Compound & Symmetry & Case & Method & Remark & Result \\
\hline
amorphous Ga-Zn oxide (Ga:Zn = 1:5) & - & O atom (bonded to 4 Zn at 1.87 to 2.08 Å), defect-free, quenched sample 4 & r2SCAN meta-GGA & such values missed their lab check; a learned potential made the glass; the sign means little, as η is near 1 & quadrupole coupling C_Q of ¹⁷O -2.28 MHz; field-gradient asymmetry η 0.90 \\
elementary step SiHCl$_{2}$* + * → SiHCl* + Cl* on Rh(100) & - & - & RPBE//rev-vdW-DF2 & not checked against measurements & reaction energy (each species adsorbed separately) -0.65 eV \\
interstitial H in the near-interface region of a pseudomorphic Al$_{0.5}$Ga$_{0.5}$N/GaN(0001) heterostructure & - & 2.4 Å into the Al0.5Ga0.5N from interface 1, the Ga face, (0001), of GaN against Al0.5Ga0.5N, bonded to 1 N at charge +1, bonded to 1 Al + 2 Ga at charge -1 & HSE06 hybrid DFT & one site in one model & net spin moment (charge state +1) 0.00 μB; length of the H atom's shortest bond, to N (charge state +1) 1.006 Å; intrinsic atomic orbital (IAO) charge of the H atom (charge state +1) 0.24 e \\
bare Cu(100) substrate & - & ordered monolayer of the amine C6H7N (R-NH2 → RNH2*, R = phenyl), areal density 4.51 nm⁻², 2-molecule supercell & r²SCAN+rVV10 on rev-vdW-DF2 geometries & not checked against measurements & work function of the uncoated surface 4.65 eV \\
calcium at the coincidence interface joining Cu(111) to bcc Ta(110) & - & substitution at the most compressed Cu site, one solute atom every 0.78 nm², surface cells coinciding 14:10, rotation angle 10.2°, Ta strained 3.1%/-2.7% & r2SCAN meta-GGA & not checked against measurements; an idealized interface, with no sites tried inside the Ta & segregation energy from a substitutional site in bulk Cu (negative if bound) 0.19 eV \\
Pca2_1 Hf$_{0.5}$Zr$_{0.5}$O$_{2}$ (001) slab in vacuum (4 cation layers) & - & polar axis along c, alternating Hf and Zr planes, 2 H$_{2}$O adsorbed per 26 Å² surface cell on each side & r²SCAN+rVV10 & not checked against measurements & energy of the crystal that it was cut from relative to the bulk monoclinic (P21/c) phase 39.3 meV per cation \\
hydroxylated (111)-oriented slab of bixbyite In$_{2}$O$_{3}$ with 3.4 bridged OH groups per nm² & - & surface In atom (bonded to 5 O; 1.4 Å below the adsorbate-free surface's top heavy atom) beside reacted HCl (split into Cl (on In) and H (on O)), adsorbate coverage of 0.56 per nm² & PBEsol ΔSCF on r²SCAN+rVV10 geometries & its lab check passed, but had no case like this; other products may be lower & core-level In 3d5/2 binding-energy shift (relative to the substrate's own line) 0.32 eV \\
Ti2CN & I41/amd & In on N's site, an ordered alloy & optB86b-vdW on r²SCAN geometries & not checked against measurements & solution energy (against bulk In and N2) 9.72 eV \\